PBEsol gives NbPdSi (001) (space group Pnma, No. 62) (slab thickness = 14.8 Å) a calculated band gap of 0.00 eV.
PBE predicts that Fe3Co2 (0001) (space group R-3m, No. 166) (slab thickness = 12.3 Å) has a magnetic moment of 2.29 μB/atom.
PBEsol gives a neutral Zr vacancy in ZrO2 (space group Pca21) (24-atom cell) a net spin moment of the cell of 4 μB and a largest spin moment on one atom of 0.598 μB.
CHGNet 0.3.0 (machine-learned potential) gives CaGa (space group Cmcm, No. 63) (remark: doubtful: it relaxed to a cell whose proportions differ from the given one's by over 8%) a volume of 26.2 Å³/atom.
LDA predicts that the (010) surface of YVSi2 (space group Pmc21) (16.1 Å film) (remark: doubtful: it includes the strain energy of another functional's geometry) has a surface energy of 1.82 J/m2.
LDA predicts that a (110)-oriented surface of galena (lead sulfide) (space group Fm-3m, No. 225) (slab thickness = 6.3 Å) has a surface energy of 0.75 J/m2.
PET-OMAD-S+D3(BJ) (machine-learned potential) gives In7As6Sb (space group I-4m2, No. 119) a shear modulus (Hill average) of 23.99 GPa, a Young's modulus (Hill average) of 63.13 GPa, an elastic constant C11 of 94.43 GPa, an elastic constant C12 of 29.79 GPa, an elastic constant C13 of 47.13 GPa and an elastic constant C33 of 76.17 GPa.
PBE predicts that an Al_Sn center in Mg2SnSiN4 (space group C2, No. 5) (1 of 4 replaced) has a lattice constant a of 10.06 Å, a lattice constant b of 4.716 Å, a lattice constant c of 9.323 Å, a mean distance from the doped site to its 4 nearest neighbours of 1.915 Å and a change in volume per atom of -1.997 %.
PBE predicts that a Li_Fe center in bcc iron (space group Im-3m, No. 229) (with 12.5% lithium) (remark: doubtful: the average over energy may be far from the value at the Fermi level itself, and can even change the other way) has a density of states within about 0.4 eV of the Fermi level of 0.837 states/eV per atom and a spin polarisation near the Fermi level of 6.83 %.
PBE+D3(BJ) gives WMoS2Se2 (space group Pm) a formation energy of -0.81 eV/atom.
r2SCAN predicts that MnP-type nickel monosilicide (001) (slab thickness = 5.6 Å) has a density of states within about 0.2 eV of the Fermi level of 0.607 states/eV per atom.
r2SCAN predicts that WSiGe (space group Pmmn, No. 59) has a density of states within about 0.4 eV of the Fermi level of 0.158 states/eV per atom.
GFN1-xTB (tight binding) gives Ga10P8SbAs (space group Pm, No. 6) a bulk modulus of 66 GPa.
PET-OMat-S+D3(BJ) (machine-learned potential) predicts that Bi2Sb4Se3Te6 (space group C2/m) has a shear modulus (Hill average) of 15.86 GPa, a Young's modulus (Hill average) of 40.14 GPa and a Poisson's ratio (Hill average) of 0.265.
PET-MAD-S 1.6 (machine-learned potential) predicts that a neutral Mg_Zn center in MgZnO2 (space group P4/mmm, No. 123) ((001) biaxial strain ε = -0.75%, 32-atom cell, relative to the pure elements) has a formation energy of -2.83 eV.
r2SCAN gives a neutral V_Al center in In2GaAlN4 (space group Pm, No. 6) (supercell size: 32 atoms, reference: pure elements) a formation energy of 9.42 eV.
PBE gives Te substituting for S in PtSnS (space group P213) (1 in 8) (remark: doubtful: it includes the strain energy of another functional's geometry) a substitution energy of 0.67 eV.
r2SCAN gives a neutral V_N center (next to 2 Al and 2 Ga) in AlGaN2 (space group P-4m2, No. 115) (supercell size: 32 atoms, reference: pure elements) a formation energy of 5.08 eV.
rSCAN predicts that a neutral Si_Mg center in MgB2Si2 (space group P2_1/c, No. 14) (supercell size: 30 atoms, reference: pure elements) (remark: doubtful: it includes the strain energy of another functional's geometry) has a formation energy of 1.18 eV.
WC gives rock-salt cadmium oxide (001) (slab thickness = 4.7 Å) a density of states within about 0.2 eV of the Fermi level of 0.117 states/eV per atom.
r2SCAN gives Al substituting for Ge in Ti3VSi2Ge2 (space group Pmmm) (1 in 8) a density of states within about 0.4 eV of the Fermi level of 0.604 states/eV per atom.
PBE+D3(BJ) gives a two-dimensional (2D) nanosheet of In3GaSe4 (space group Pm, No. 6) (1 monolayer) (remark: doubtful) an ionization potential of 6.00 eV.
PET-MAD-S 1.6 (machine-learned potential) predicts that Ba4CdSnAs4 (space group Cm) has a formation energy of -1.10 eV/atom.
PBEsol gives NbFeZn2 (space group P4/mmm, No. 123) a density of states within about 0.2 eV of the Fermi level of 0.518 states/eV per atom, a mean Fermi velocity of 4.448 10⁵ m/s, a spin polarisation near the Fermi level of -19.02 % and a largest spin moment on one atom of 2.527 μB.